[PBEsol] NbTiVSi6 in Fmm2, #42: wavenumber of the lowest-lying optical phonon at the Brillouin zone centre (negative if imaginary) = 128.4 1/cm, e-ph coupling constant = 0.383, electronic MFP λe (T = 300 K) = 6.760 nm
[r2SCAN] LuCu2GaS4 in I-4, #82: wavenumber of the lowest-lying optical phonon at the Brillouin zone centre (negative if imaginary) = 61.31 1/cm
[PET-OMat-S (machine-learned potential)] MgPd3Co2 in P-3m1, #164: wavenumber of the lowest-lying optical phonon at the Brillouin zone centre (negative if imaginary) = 52.78 1/cm
[PBEsol] Sc2ZrIn in P4/mmm, #123, +1% biaxial strain in the (001) plane: wavenumber of the lowest-lying optical phonon at the Brillouin zone centre (negative if imaginary) = 107.7 1/cm
[PBEsol] Li2ThSnSe4 in P2/m, #10: wavenumber of the lowest-lying optical phonon at the Brillouin zone centre (negative if imaginary) = 37.73 1/cm
[LDA] Ca2AuO2Br in R-3m, #166: wavenumber of the lowest-lying optical phonon at the Brillouin zone centre (negative if imaginary) = 76.70 1/cm
[PBEsol] La2GaAl2Ge in P-6m2, +1% biaxial strain in the (0001) plane, other dimensions held: wavenumber of the lowest-lying optical phonon at the Brillouin zone centre (negative if imaginary) = 46.19 1/cm
[PET-OMAD-S (machine-learned potential)] SrMg2InSn in I4mm: wavenumber of the lowest-lying optical phonon at the Brillouin zone centre (negative if imaginary) = 64.49 1/cm
[PET-OMat-S (machine-learned potential)] Hf2Ta3Pt in R-3m, #166: wavenumber of the lowest-lying optical phonon at the Brillouin zone centre (negative if imaginary) = 65.24 1/cm
[PBEsol] Ta3FeRh2 in P4/mmm, #123, on the lattice of Hf3FeRh2: wavenumber of the lowest-lying optical phonon at the Brillouin zone centre (negative if imaginary) = 52.87 1/cm
[PBEsol] L12 TiPd3, +1.5% uniaxial strain along [111]: wavenumber of the lowest-lying optical phonon at the Brillouin zone centre (negative if imaginary) = 135.8 1/cm
[PBEsol] CaAu3B in P-6m2: wavenumber of the lowest-lying optical phonon at the Brillouin zone centre (negative if imaginary) = 18.61 1/cm